pair of neutral Ne and Hf atoms in vacuum, energies in the center-of-mass system, collision at zero impact parameter, lowest state found; scalar-relativistic LDA (remark: not checked against measurements; lacks spin-orbit coupling, which matters here); turning-point distance for a collision energy of 1 eV: 1.963 Å; turning-point distance for a collision energy of 3 eV: 1.706 Å; turning-point distance for a collision energy of 10 eV: 1.438 Å; turning-point distance for a collision energy of 30 eV: 1.200 Å; turning-point distance for a collision energy of 100 eV: 0.932 Å; turning-point distance for a collision energy of 300 eV: 0.711 Å
pair of neutral Fe and Ga atoms in vacuum, energies in the center-of-mass system, collision at zero impact parameter, lowest state found; scalar-relativistic r2SCAN (remark: not checked against measurements); turning-point distance for a collision energy of 1000 eV: 0.535 Å; turning-point distance for a collision energy of 3000 eV: 0.3807 Å
pair of neutral Ar and Mn atoms in vacuum, energies in the center-of-mass system, collision at zero impact parameter, lowest state found; scalar-relativistic PBE0 (remark: not checked against measurements); turning-point distance for a collision energy of 1000 eV: 0.4802 Å; turning-point distance for a collision energy of 3000 eV: 0.3211 Å
pair of neutral K and Os atoms in vacuum, energies in the center-of-mass system, collision at zero impact parameter, lowest state found; scalar-relativistic Hartree-Fock (remark: not checked against measurements); turning-point distance for a collision energy of 300 eV: 0.848 Å; turning-point distance for a collision energy of 1000 eV: 0.614 Å; turning-point distance for a collision energy of 3000 eV: 0.4342 Å
an isolated pair of neutral Ru and Xe atoms, lowest electronic state found, head-on collision, by centre-of-mass energy; scalar-relativistic CCSD(T) (remark: not checked against measurements); turning-point distance for a collision energy of 1 eV: 2.353 Å; turning-point distance for a collision energy of 3 eV: 2.061 Å; turning-point distance for a collision energy of 10 eV: 1.792 Å; turning-point distance for a collision energy of 30 eV: 1.530 Å; turning-point distance for a collision energy of 100 eV: 1.241 Å; turning-point distance for a collision energy of 300 eV: 0.981 Å
pair of neutral Cu and Pt atoms in vacuum, energies in the center-of-mass system, collision at zero impact parameter, lowest state found; scalar-relativistic ωB97M-V (remark: not checked against measurements; lacks spin-orbit coupling, which matters here); turning-point distance for a collision energy of 1 eV: 1.807 Å; turning-point distance for a collision energy of 3 eV: 1.722 Å; turning-point distance for a collision energy of 10 eV: 1.559 Å; turning-point distance for a collision energy of 30 eV: 1.355 Å; turning-point distance for a collision energy of 100 eV: 1.103 Å
an isolated pair of neutral Ba and Tl atoms, lowest electronic state found, head-on collision, by centre-of-mass energy; scalar-relativistic PBE0 (remark: not checked against measurements); turning-point distance for a collision energy of 300 eV: 1.053 Å; turning-point distance for a collision energy of 1000 eV: 0.790 Å; turning-point distance for a collision energy of 3000 eV: 0.580 Å
pair of neutral F and Rh atoms in vacuum, energies in the center-of-mass system, collision at zero impact parameter, lowest state found; scalar-relativistic CCSD(T) (remark: not checked against measurements); turning-point distance for a collision energy of 1 eV: 1.441 Å; turning-point distance for a collision energy of 3 eV: 1.385 Å; turning-point distance for a collision energy of 10 eV: 1.262 Å; turning-point distance for a collision energy of 30 eV: 1.093 Å; turning-point distance for a collision energy of 100 eV: 0.864 Å; turning-point distance for a collision energy of 300 eV: 0.661 Å
pair of neutral N and Al atoms in vacuum, energies in the center-of-mass system, collision at zero impact parameter, lowest state found; scalar-relativistic MP2 (remark: not checked against measurements); turning-point distance for a collision energy of 1 eV: 1.364 Å; turning-point distance for a collision energy of 3 eV: 1.289 Å; turning-point distance for a collision energy of 10 eV: 1.147 Å; turning-point distance for a collision energy of 30 eV: 0.949 Å; turning-point distance for a collision energy of 100 eV: 0.675 Å; turning-point distance for a collision energy of 300 eV: 0.4726 Å
an isolated pair of neutral Mn and Au atoms, lowest electronic state found, head-on collision, by centre-of-mass energy; scalar-relativistic ωB97M-V (remark: not checked against measurements); turning-point distance for a collision energy of 1000 eV: 0.650 Å; turning-point distance for a collision energy of 3000 eV: 0.4699 Å
pair of neutral Pd and Au atoms in vacuum, energies in the center-of-mass system, collision at zero impact parameter, lowest state found; scalar-relativistic PBE0 (remark: not checked against measurements); turning-point distance for a collision energy of 1000 eV: 0.744 Å; turning-point distance for a collision energy of 3000 eV: 0.548 Å
an isolated pair of neutral Cl and Tl atoms, lowest electronic state found, head-on collision, by centre-of-mass energy; scalar-relativistic CCSD(T) (remark: not checked against measurements; lacks spin-orbit coupling, which matters here); turning-point distance for a collision energy of 1 eV: 1.836 Å; turning-point distance for a collision energy of 3 eV: 1.766 Å; turning-point distance for a collision energy of 10 eV: 1.611 Å; turning-point distance for a collision energy of 30 eV: 1.392 Å; turning-point distance for a collision energy of 100 eV: 1.107 Å